Sn2SiC in Cm / r²SCAN / average distance from the Sn site to its first coordination shell: 2.523 Å
ordered SnS0.5Te0.5 in Pm / PBEsol / average distance from the Sn site to its first coordination shell: 2.704 Å
SnZn2SeTe2 in Cm / r²SCAN / average distance from the Sn site to its first coordination shell: 3.237 Å
Pb3ZrSn2O9 in Cm / PBEsol / average distance from the Sn site to its first coordination shell: 2.061 Å
Sn3C2Ge in Cm / r²SCAN / average distance from the Sn site to its first coordination shell: 2.253 Å
Sn4SSeTe2 in Pm / rev-vdW-DF2 / average distance from the Sn site to its first coordination shell: 3.078 Å